Computed values

Within r²SCAN with HSE06 band edges, Mn$_{Zr}$ in orthorhombic lead zirconate (remark: such peaks were too low in GaN; this method missed its lab check on levels) is found to have a peak emission energy E$_{em}$ for electron capture at charge 0 (if radiative) of 0.75 eV.

B-precovered Mo(110) (23.2 B per nm²) with adsorbed CH$_3$C(CH$_2$)(CH$_3$)N (cell cross-section 1.12 nm^2) was studied in rev-vdW-DF2 (remark: this method missed its lab check on clean surfaces), where its formation energy (gas-phase references: CH$_4$, NH$_3$, H$_2$) equals 1.52 eV and its adsorption energy penalty vs. the clean surface (positive = weaker binding) equals 0.40 eV.

A C atom (in a molecule with no bond to the surface; bonded to 3 H and N; one of 4 alike) of intact adsorbed Mo(NtBu)2(NMe2)2 on NH$_2$- and NH-covered beta-phase Si$_3$N$_4$(0001) (6.0 and 6.0 per nm², respectively) (surface concentration Γ = 0.67 nm⁻²) was studied in r²SCAN+rVV10, where its shortest C–H bond length equals 1.09 angstrom, its largest bond length d(C–H) equals 1.10 angstrom, its d(C–N) equals 1.45 angstrom and its perpendicular height above the outermost heavy atom of the adsorbate-free substrate equals 2.5 angstrom.

Within ωB97X-D3(BJ), the gas-phase reaction between RuCl₂(CO)₃ and CH₃ yielding RuCl(CO)₃ and CH₃Cl by abstraction is found to have a q$_{Hirshfeld}$(Ru) in product 1 of 0.29 e, a C–Cl internuclear separation for the new bond in the second-listed product of 1.77 angstrom, a Mayer bond order of the second product's new carbon–chlorine bond of 0.97 and a net charge on C in the second product from Hirshfeld population analysis of -0.08 e.

gaseous Si(OMe)4 (name: tetramethoxysilane) was studied in G0W0@ωB97X-D3(BJ)//ωB97X-D3(BJ), where its ionisation energy of occupied level 1, counted from the highest, degenerate levels grouped equals 10.9 eV, its ionisation energy of occupied level 2, counted from the highest, degenerate levels grouped equals 11.1 eV, its ionisation energy of occupied level 3, counted from the highest, degenerate levels grouped equals 11.5 eV, its ionisation energy of occupied level 4, counted from the highest, degenerate levels grouped equals 11.8 eV, its ionisation energy of occupied level 5, counted from the highest, degenerate levels grouped equals 12.3 eV and its ionisation energy of occupied level 6, counted from the highest, degenerate levels grouped equals 12.4 eV.

Within r²SCAN with HSE06 band edges + a polaron self-interaction correction, Ba on Zr's site in HfZrO4 (space group P-1) (an ordered alloy, in the growth that favours it most, with chemical potentials relative to the elements of -5.74 eV for Ba and -9.04 eV for Zr) (remark: not converged with the cell's size; not checked against measurements) is found to have a ΔE$_f$(q = -1) with the Fermi energy at the VBM of 7.00 eV.

Within r²SCAN, an O atom (bonded to 3 In; 3.49 Å from the defect) at an O vacancy (charge +2; the missing O was bonded to 3 In; nearest metals In at 1.9 Å, In at 2.1 Å, In at 3.0 Å, In at 3.6 Å and In at 3.7 Å) in amorphous In-Zn oxide (In:Zn = 5:1) (remark: not checked against measurements; a learned potential made the glass; includes a lasting rearrangement of the glass; without the cell's charged background, about 0.2 eV higher per unit of positive charge; with the core hole its sign may differ) is found to have an initial-state O 1s core-level shift (CLS) from the mean O binding energy in the defect-free film of -0.33 eV and an initial-state O 1s core-level shift (CLS) from the same atom's binding energy in the pristine structure of -0.20 eV.

Within r²SCAN+rVV10, the band of the torsion of OH bonded to Si (mixed with the rock of CH3 bonded to C; the higher in wavenumber of 2 such; one mode per cell) at the reacting site after the step O-H* + SiMe3(NEt2) → O-SiMe2(NEt2)* + CH4 on α-cristobalite SiO2(101) with 4.9 single silanols per nm² (1.6 nm² cell) (remark: not checked against measurements; the product may have lower forms) is found to have an integrated IR absorption intensity per cell, polarised along the surface normal of 10 km/mol.

An O atom (neighbours Zn at 1.96 Å (which has 4 O), In at 2.16 Å (5 O), In at 2.31 Å (5 O), In at 2.38 Å (6 O); 2.37 Å from the defect) at an O vacancy (charge +2; the missing O was bonded to 4 In; nearest metals In at 2.0 Å, In at 2.1 Å, In at 2.3 Å, In at 2.6 Å and In at 3.4 Å) in amorphous In-Zn oxide (In:Zn = 2:1) was studied in r²SCAN with a full core hole (remark: such values missed their lab check; a learned potential made the glass), where its O K-edge absorption onset shift relative to the same atom without the defect equals -0.26 eV and its change in oxygen K-edge X-ray absorption centroid energy from that of the same atom without the defect equals 0.08 eV.

Within LAK ΔSCF on r²SCAN geometries, a Ga atom (with a share of the trapped electrons; neighbours O at 1.84, 1.91 and 1.97 Å; nearest metal Ga at 2.48 Å; 2.69 Å from the defect) at interstitial H (charge -1; as a hydroxyl; nearest metals Ga at 2.4 Å, Ga at 2.5 Å, Ga at 2.5 Å, Ga at 2.7 Å and Ga at 2.9 Å) in amorphous oxide of Ga and Zn in the atomic ratio 5:1 (remark: not checked against measurements; a learned potential made the glass; metals trap two of the electrons; includes a lasting rearrangement of the glass; without the cell's charged background, about 0.2 eV higher per unit of positive charge) is found to have a Ga 2p core-level binding energy shift relative to the Ga average in the defect-free film of -0.29 eV.

the reaction Rh(CH2CHCHCH2)(Cp)* → Rh(CH2CHCCH2)(Cp)* + H* on Rh(211) precovered with 7.3 CO per nm² (1.78 nm² cell) was studied in rev-vdW-DF2 (remark: this method missed its lab check on clean surfaces' barriers; it binds differently on the clean surface), where its ΔE$_{TS}$ relative to the clean surface (gas-phase reference for both) equals 0.58 eV.

SiH$_3$Cl* → SiH$_2$Cl* + H* on Si-terminated IrSi(011) (b < a < c) with 5.1 F nm⁻² preadsorbed (cell cross-section 1.57 nm^2) was studied in RPBE//rev-vdW-DF2 (remark: any barrier to entering the layer is left out), where its transition-state level on the energy profile, with the gas-phase reactant as zero equals 0.33 eV.

Within RPBE, diffusion of the Si self-interstitial along the (114)[1-10] symmetric tilt grain boundary in C11b MoSi2 (remark: not checked against measurements) is found to have a defect formation energy at the boundary minus that of the same defect in bulk MoSi$_2$ of -3.08 eV.

Within r²SCAN+rVV10, zirconium disulfide (ZrS$_2$) (space group P$\bar{3}$m1) (1T, (0001)[2$\bar{1}$$\bar{1}$0] shear deformation, relaxed-stress conditions for all other components) (remark: the indices depend on the axes' setting, which may be turned 180° about c from the usual one) is found to have a ΔV/V$_0$ at shear strain γ = 1.4% of 0.0 %, a ΔV/V$_0$ at shear strain γ = 3.5% of 0.3 %, a ΔV/V$_0$ at shear strain γ = 5.2% of 0.5 %, a ΔV/V$_0$ at shear strain γ = 6.1% of 0.7 %, a ΔV/V$_0$ at shear strain γ = 7% of 0.9 % and a ΔV/V$_0$ at shear strain γ = 8.7% of 1.3 %.

Within ωB97M-V/SMD//B3LYP-D4, rupture of the silicon–carbon bond of the low-k organosilicate model compound SiF$_3$-CH$_3$ by the F⁻ anion in an aqueous medium (6 additional explicit water molecules, 1 M etchant, associative mechanism) (remark: this method missed its lab check; the vibrations don't confirm a saddle) is found to have an E$_{el}$(TS2, Si–O forming) − E$_{el}$(separated reactants) of -43.2 kJ mol⁻¹.

Within PBE0-D3(BJ)//ωB97X-D3(BJ), the gas-phase dissociative ionization e⁻ + BMe2Ph → BMe2⁺ + Ph + 2 e⁻ (remark: not checked against measurements) is found to have a thermochemical threshold at 0 K of 10.89 eV.